Calculated properties

formula; symmetry; system; theory; remark; result
alpha-quartz SiO2; P3_221, No. 154; platinum in an interstitial position (Pt_i), net spin 1 μB at charge +1 and 0 μB at charge 0; DFT-HSE06; such values missed their lab check; "energy released on relaxing charge state +1 from the equilibrium geometry of charge state 0 to its own 1.75 eV; electron–phonon coupling strength (Huang–Rhys factor) in charge state +1, from the geometry of charge state 0 89; effective phonon frequency ħΩ for charge state +1 in the +1/0 configuration coordinate diagram 16 meV; energy released on relaxing charge state 0 from the equilibrium geometry of charge state +1 to its own 1.54 eV; electron–phonon coupling strength (Huang–Rhys factor) in charge state 0, from the geometry of charge state +1 71; effective phonon frequency ħΩ for charge state 0 in the +1/0 configuration coordinate diagram 18 meV"
AlH(iPr-amd) adsorbed on Al/Ni-terminated NiAl(110); -; iPr-amd: N,N'-diisopropylacetamidinate; rev-vdW-DF2; this method missed its lab check; ΔEf [Al(s), CH4(g), NH3(g), H2(g) reference] 4.06 eV